First-principles data

tetragonal Ga<sub>4</sub>GeSb<sub>2</sub>Se [I-42m] was studied in r²SCAN+rVV10, where its lattice thermal conductivity along a at 300 K by the Boltzmann equation in r2SCAN equals 10.08 W/(m K), its lattice thermal conductivity along b at 300 K by the Boltzmann equation in r2SCAN equals 10.08 W/(m K), its lattice thermal conductivity along c at 300 K by the Boltzmann equation in r2SCAN equals 9.41 W/(m K), its free path beyond which half of the heat is carried at 300 K by the Boltzmann equation in r2SCAN equals 100.2 nm, its mean lattice thermal conductivity with one isotope of each element at 300 K by the Boltzmann equation in r2SCAN equals 10.03 W/(m K) and its share of the heat-carrying phonons' scattering that is by four-phonon collisions at 300 K by the Boltzmann equation in r2SCAN equals 11.2 %.